Computed values

CsCuS₂ (space group Cmcm, no. 63), no spin; r2SCAN; formation energy per atom: -0.71 eV per atom
CeMg4N4 (space group I4/m); PBE; formation energy per atom: -0.79 eV per atom
Pd₅In₆ (space group P4/mmm, no. 123); PBE; formation energy per atom: -0.46 eV per atom
1T-Ta₂CS₂; r2SCAN; formation energy per atom: -1.06 eV per atom
K₄LiBO₄ (space group I222, no. 23); PBE; formation energy per atom: -1.64 eV per atom
NiRuF8 (space group C2/m); r2SCAN; formation energy per atom: -1.85 eV per atom
Y₃Bi₄O₈Cl₅ (space group P4mm, no. 99); r²SCAN+rVV10; formation energy per atom: -2.39 eV per atom
MgZr2I6 (space group P-3m1); r²SCAN+rVV10; formation energy per atom: -1.06 eV per atom